Calculated properties

| compound | system | theory | remark | result |
|---|---|---|---|---|
| hydrogen-terminated silicon (111) with one hydrogen atom on each outermost silicon atom | Cl atom (in ClMoO2; bonded to Mo) of the adsorbed product of the step Si-H* + MoO2Cl2 → Si-MoO2Cl* + HCl, coverage 0.87 per nm² | PBEsol ΔSCF on r²SCAN+rVV10 geometries | not checked against measurements; the product may have lower forms; less sure, as electrons probably drifted into a level that the hole pulls down | Cl 2p3/2 binding energy shift relative to Cl bonded to Mo in gas-phase MoO<sub>2</sub>Cl<sub>2</sub> -2.46 eV |
| (2×2)-O_fcc/Ir(111) at θ_O = 0.25 | Cl atom (bonded to Zr, and to Ir of the surface; one of 2 alike) of intact adsorbed ZrCl4, coverage 0.98 per nm² | RPBE ΔSCF on r²SCAN+rVV10 geometries | not checked against measurements | Cl 2p3/2 core-level shift (CLS) from Cl bound to Zr in gas-phase ZrCl<sub>4</sub> after conversion to the vacuum scale by adding the adsorbate-free surface's work function -2.13 eV |
| MgO(111) after surface hydroxylation, with 13.1 OH/nm² in bridging positions | Cl atom (bonded to Al; accepting an H bond from O; one of 3 alike) of intact adsorbed AlCl3, coverage 1.09 per nm² | PBEsol ΔSCF on r²SCAN+rVV10 geometries | not checked against measurements | Cl 2p3/2 binding energy shift relative to Cl bonded to Al in gas-phase AlCl<sub>3</sub> -5.81 eV |
| beta-Si<sub>3</sub>N<sub>4</sub> (0001) (clean surface) | Cl atom (bonded to H, and to Si of the surface) of intact adsorbed HCl, coverage 0.67 per nm² | HSE06 ΔSCF on r²SCAN+rVV10 geometries | not checked against measurements; the surface is metastable, as it has a lower form; at best metastable, as a reacted form is lower | Cl 2p3/2 binding energy shift relative to Cl bonded to H in gas-phase HCl 0.39 eV |
| hydroxylated (001) surface of monoclinic ZrO<sub>2</sub> with 7.5 bridging OH groups per nm² | Cl atom (in Cl3Hf; bonded to Hf; one of 2 alike) of the adsorbed product of the step O-H* + HfCl4 → O-HfCl3* + HCl, coverage 0.93 per nm² | PBEsol ΔSCF on r²SCAN+rVV10 geometries | not checked against measurements; the product may have lower forms | Cl 2p3/2 binding energy shift relative to Cl bonded to Hf in gas-phase HfCl<sub>4</sub> -2.91 eV |
| fluorinated monoclinic HfO<sub>2</sub>(001) with 7.6 × 10¹⁴ bridging F atoms/cm² | Cl atom (bonded to Mo) of intact adsorbed MoO2Cl2, coverage 0.95 per nm² | r²SCAN ΔSCF on r²SCAN+rVV10 geometries | not checked against measurements; one of several forms of this termination; the surface is metastable, as it has a lower form; partly dissociated, with a bond stretched by over 18% | Cl 2p3/2 binding energy shift relative to Cl bonded to Mo in gas-phase MoO<sub>2</sub>Cl<sub>2</sub> -1.59 eV; Cl 2p3/2 initial-state shift vs. Mo-bound Cl in MoO<sub>2</sub>Cl<sub>2</sub>(g) -0.31 eV; electronic relaxation part of the chlorine 2p3/2 XPS shift, referenced to Cl attached to Mo in MoO<sub>2</sub>Cl<sub>2</sub> vapour -1.28 eV |
| hydroxylated α-Al2O3(0001), with 15.3 bridging OH per nm² | Cl atom (bonded to Al; accepting 2 H bonds from O) of intact adsorbed AlMe2Cl, coverage 0.73 per nm² | PBEsol ΔSCF on r²SCAN+rVV10 geometries | not checked against measurements | core-level Cl 2p3/2 binding-energy shift (relative to Cl bonded to Al in gaseous AlMe2Cl) -2.57 eV |
| dried amorphous SiO<sub>2</sub> surface with strained, exposed Si and a free OH density of 1.4 nm⁻² | Cl atom (in AlCl2; bonded to Al; accepting an H bond from O) of reacted AlCl3 (split into AlCl2 (on O) and Cl (on Si)), coverage 0.69 per nm² | PBEsol ΔSCF on r²SCAN+rVV10 geometries | not checked against measurements; one small patch, and a learned potential made the glass; the surface is metastable, as it has a lower form; other products may be lower | Cl 2p3/2 binding energy shift relative to Cl bonded to Al in gas-phase AlCl<sub>3</sub> -1.31 eV |
| Ru(0001) with a quarter monolayer of atomic oxygen adsorbed at hcp hollows in a (2×2) arrangement | Cl atom (in C3H7ClSi; bonded to Si, and to Ru of the surface) of reacted Si(nPr)Cl3 (split into C3H7ClSi (on O and Ru) and 2 × Cl (on Ru)), coverage 0.99 per nm² | PBEsol ΔSCF on r²SCAN+rVV10 geometries | not checked against measurements; other products may be lower | core-level Cl 2p3/2 binding-energy shift (relative to Cl bonded to Si in gaseous Si(nPr)Cl3, after adding the adsorbate-free surface's work function) -2.06 eV |
| clean Mo(110) surface | Cl atom (in ClMo; bonded to Mo) of reacted MoCl5 (split into ClMo (on Mo) and 4 × Cl (on Mo)), coverage 0.89 per nm² | PBEsol ΔSCF on r²SCAN+rVV10 geometries | not checked against measurements; other products may be lower; a charge-transfer final state, so the main line may lie higher | Cl 2p3/2 core-level shift (CLS) from Cl bound to H in gas-phase HCl after conversion to the vacuum scale by adding the adsorbate-free surface's work function -4.67 eV |
| bare Co(0001) | Cl atom (bonded to Mo) of intact adsorbed MoCl5, coverage 1.19 per nm² | RPBE ΔSCF on r²SCAN+rVV10 geometries | not checked against measurements; at best metastable, as a reacted form is lower; a charge-transfer final state, so the main line may lie higher | Cl 2p3/2 core-level shift (CLS) from Cl bound to H in gas-phase HCl after conversion to the vacuum scale by adding the adsorbate-free surface's work function -5.00 eV |
| bare RuAl(110) | Cl atom (in Cl3MoO; bonded to Mo, and to Ru of the surface) of reacted MoOCl4 (split into Cl3MoO (on Al and Ru) and Cl (on Al and Ru)), coverage 1.00 per nm² | r²SCAN ΔSCF on r²SCAN+rVV10 geometries | not checked against measurements; other products may be lower | Cl 2p3/2 core-level shift (CLS) from Cl bound to Mo in gas-phase MoOCl<sub>4</sub> after conversion to the vacuum scale by adding the adsorbate-free surface's work function -2.25 eV; initial-state term of ΔE<sub>B</sub>(Cl 2p3/2) relative to Cl attached to Mo in MoOCl<sub>4</sub> gas, after adding the work function Φ of the adsorbate-free surface 0.07 eV; Cl 2p3/2 BE shift due to final-state effects, referenced to Cl bound to Mo in MoOCl<sub>4</sub> vapor (WF of the adsorbate-free surface added to the BE) -2.32 eV |
| bare NiSi (010) substrate (Pnma axes, b < a, c) | Cl atom (bonded to B) of intact adsorbed BCl3, coverage 0.89 per nm² | r²SCAN ΔSCF on r²SCAN+rVV10 geometries | not checked against measurements; the thin slab distorts; the surface is metastable, as it has a lower form; at best metastable, as a reacted form is lower | Cl 2p3/2 core-level shift (CLS) from Cl bound to B in gas-phase BCl<sub>3</sub> after conversion to the vacuum scale by adding the adsorbate-free surface's work function -2.91 eV; initial-state term of ΔE<sub>B</sub>(Cl 2p3/2) relative to Cl attached to B in BCl<sub>3</sub> gas, after adding the work function Φ of the adsorbate-free surface -0.77 eV; Cl 2p3/2 BE shift due to final-state effects, referenced to Cl bound to B in BCl<sub>3</sub> vapor (WF of the adsorbate-free surface added to the BE) -2.14 eV |
| clean Cu(111) surface | Cl atom (in Cl3MoO; bonded to Mo, and to Cu of the surface) of reacted MoOCl4 (split into Cl3MoO (on Cu) and Cl (on Cu)), coverage 1.14 per nm² | r²SCAN ΔSCF on r²SCAN+rVV10 geometries | not checked against measurements; other products may be lower | Cl 2p3/2 core-level shift (CLS) from Cl bound to Mo in gas-phase MoOCl<sub>4</sub> after conversion to the vacuum scale by adding the adsorbate-free surface's work function -2.62 eV; initial-state term of ΔE<sub>B</sub>(Cl 2p3/2) relative to Cl attached to Mo in MoOCl<sub>4</sub> gas, after adding the work function Φ of the adsorbate-free surface -0.25 eV; Cl 2p3/2 BE shift due to final-state effects, referenced to Cl bound to Mo in MoOCl<sub>4</sub> vapor (WF of the adsorbate-free surface added to the BE) -2.37 eV |
| clean W(110) surface | Cl atom (in Cl4Ta; bonded to Ta) of reacted TaCl5 (split into Cl4Ta (on W) and Cl (on W)), coverage 0.88 per nm² | r²SCAN ΔSCF on r²SCAN+rVV10 geometries | not checked against measurements; other products may be lower | shift in chlorine 2p3/2 binding energy, referred to the vacuum level by adding the adsorbate-free surface's work function, from the average for nonequivalent Ta-bonded Cl atoms in TaCl<sub>5</sub> vapor -2.60 eV; initial-state part of the Cl 2p3/2 shift (relative to Cl bonded to Ta in gaseous TaCl5, the mean over its unlike such atoms, after adding the adsorbate-free surface's work function) -0.59 eV; final-state (screening) part of the Cl 2p3/2 shift (relative to Cl bonded to Ta in gaseous TaCl5, the mean over its unlike such atoms, after adding the adsorbate-free surface's work function) -2.01 eV |
| CoSi<sub>2</sub>(111) (bare, Si-Co-Si termination) | Cl atom (in Cl3Ta; bonded to Ta) of reacted TaCl5 (split into Cl3Ta (on Co and Si), Cl (on Si) and Cl (on Co and Si)), coverage 0.91 per nm² | PBEsol ΔSCF on r²SCAN+rVV10 geometries | not checked against measurements; other products may be lower | shift in chlorine 2p3/2 binding energy, referred to the vacuum level by adding the adsorbate-free surface's work function, from the average for nonequivalent Ta-bonded Cl atoms in TaCl<sub>5</sub> vapor -2.66 eV |
| bare C54-TiSi2(001) | Cl atom (bonded to Si, and to Ti of the surface) of intact adsorbed SiMe3Cl, coverage 0.64 per nm² | r²SCAN ΔSCF on r²SCAN+rVV10 geometries | not checked against measurements; the thin slab distorts; the surface is metastable, as it has a lower form; at best metastable, as a reacted form is lower | core-level Cl 2p3/2 binding-energy shift (relative to Cl bonded to Si in gaseous SiMe3Cl, after adding the adsorbate-free surface's work function) -0.77 eV; initial-state part of the Cl 2p3/2 shift (relative to Cl bonded to Si in gaseous SiMe3Cl, after adding the adsorbate-free surface's work function) 1.46 eV; final-state (screening) part of the Cl 2p3/2 shift (relative to Cl bonded to Si in gaseous SiMe3Cl, after adding the adsorbate-free surface's work function) -2.23 eV |
| clean Al(111) surface | Cl atom (bonded to Hf, and to Al of the surface; one of 2 alike) of intact adsorbed HfCl4, coverage 0.91 per nm² | RPBE ΔSCF on r²SCAN+rVV10 geometries | not checked against measurements | Cl 2p3/2 core-level shift (CLS) from Cl bound to Hf in gas-phase HfCl<sub>4</sub> after conversion to the vacuum scale by adding the adsorbate-free surface's work function -3.04 eV |
| bare GaN(10-10) | Cl atom (in Cl3Hf; bonded to Hf) of the adsorbed product of the step HfCl4 → HfCl3* + Cl*, coverage 1.01 per nm² | r²SCAN ΔSCF on r²SCAN+rVV10 geometries | not checked against measurements; the product may have lower forms | Cl 2p3/2 binding energy shift relative to Cl bonded to Hf in gas-phase HfCl<sub>4</sub> -1.84 eV; Cl 2p3/2 initial-state shift vs. Hf-bound Cl in HfCl<sub>4</sub>(g) -0.38 eV; electronic relaxation part of the chlorine 2p3/2 XPS shift, referenced to Cl attached to Hf in HfCl<sub>4</sub> vapour -1.46 eV |
| bare amorphous InGaZnO4 | Cl atom (in a molecule with no bond to the surface; bonded to 2 F) of intact adsorbed ClF3, coverage 0.86 per nm² | HSE06 ΔSCF on r²SCAN+rVV10 geometries | not checked against measurements; one small patch, and a learned potential made the glass; partly dissociated, with a bond stretched by over 18%; at best metastable, as a reacted form is lower; less sure, as electrons probably drifted into a level that the hole pulls down; a charge-transfer final state, so the main line may lie higher | Cl 2p3/2 chemical shift referenced to the chlorine atom bonded to 3 F in the free ClF<sub>3</sub> molecule -2.88 eV |